Simulation summary

wurtzite GaN (space group P63mc), Pb on Ga's site, charge 0, spin 1/2, about C3v symmetry, nucleus: Ga with 4 N at 1.93 to 1.96 Å, 5.26 Å from the atom with the most spin, mean of 3 alike / DD-PBE0 on HSE06 geometries (remark: the isotropic part lacks core polarization) / ⁶⁹Ga isotropic hyperfine coupling: -14.4 MHz / axial hyperfine coupling constant b of ⁶⁹Ga (with A∥ = a + 2b): 1.85 MHz
ZB gallium arsenide, S-vacancy pair (S_As–Vac_Ga), charge -1, spin 1/2, about Cs symmetry, nucleus: Ga with 4 As at 2.46 to 2.50 Å, 2.47 Å from the atom with the most spin, mean of 2 alike / DD-PBE0 on HSE06 geometries (remark: the isotropic part lacks core polarization) / ⁶⁹Ga isotropic hyperfine coupling: 31.7 MHz / axial hyperfine coupling constant b of ⁶⁹Ga (with A∥ = a + 2b): 9.73 MHz
beta-gallium oxide, Li-Sn pair (Li_Ga–Sn_Ga), charge 0, spin 1/2, on the Ga site with 6 O at a mean 2.00 Å and the Ga site with 6 O at a mean 2.00 Å, about C1 symmetry, nucleus: Ga with 4 O at 1.80 to 1.88 Å, 3.31 Å from the atom with the most spin / hybrid DFT (HSE06) (remark: the isotropic part lacks core polarization) / ⁶⁹Ga isotropic hyperfine coupling: -5.97 MHz / axial hyperfine coupling constant b of ⁶⁹Ga (with A∥ = a + 2b): 0.47 MHz